Compound, Space group, System, Method, Remark, Result
LiNbO3-type zinc metatitanate, No. 161, "Zn-site Ir, on 1 of 8 sublattice sites", r²SCAN, -, total spin magnetic moment of the cell 1 μ_B; largest on-site spin moment 0.122 μ_B
orthorhombic BeGeN2, No. 33, -, r²SCAN+rVV10, -, volume 9.2 A^3/atom
monoclinic lanthanum orthotantalate, No. 14, "La-site Ba, on 1 of 4 sublattice sites", HSE06, -, theoretical maximum gap around the Fermi energy 2.584 eV; theoretical occupied-unoccupied gap 2.220 eV; total spin magnetic moment of the cell 1 μ_B; largest on-site spin moment 0.563 μ_B
orthorhombic TiAl2, No. 65, "Ti-site Na, on 1 of 12 sublattice sites", HSE06, -, density of states N(E) averaged over approximately E_F ± 0.4 eV 0.355 states/eV per atom
triclinic MgPb6S7, No. 2, -, r²SCAN, -, lattice parameter along the a axis 5.920 Å; unit cell dimension b 7.229 Å; lattice parameter c 9.290 Å
orthorhombic Nb3WC4, No. 42, -, HSE06, -, theoretical bandgap 0.00 eV
Ba2SiS4, P21/m, "neutral S-on-Si antisite, 28-atom cell, from the pure elements", MACE-MPA-0 (machine-learned potential), -, formation energy 4.32 eV
γ-CuTi-type TiAg, -, "Ti-site K, on 1 of 16 sublattice sites", r²SCAN, -, lattice parameter along the a axis 2.920 Å; lattice parameter c 8.315 Å; mean dopant–neighbour distance over the 12 closest atoms 3.046 Å; change in average atomic volume 3.405 %
tetragonal W3Mo, No. 123, -, r²SCAN+rVV10, -, density of states N(E) averaged over approximately E_F ± 0.4 eV 0.454 states/eV per atom
cubic Cu4InSb, No. 216, "Sb-site Cd, on 1 of 4 sublattice sites", PBEsol, doubtful, substitution energy -0.59 eV
tetragonal Si3C2Ge, No. 115, "neutral native C interstitial, 48-atom simulation cell, with respect to the elemental phases", HSE06, doubtful: it includes the strain energy of another functional's geometry, formation energy 2.85 eV
Mo2WMn6Si3, C2/m, -, HSE06, -, ΔE_f 0.53 eV atom⁻¹